Calculated properties

- amorphous InGaZnO4 (cooled at 3 K/ps), O atom (bonded to 2 In and 1 Zn at 1.89 to 2.14 Å), defect-free, quenched sample 4: HSE06 on r²SCAN geometries (remark: such values missed their lab check; a learned potential made the glass) C_Q(¹⁷O) 5.68 MHz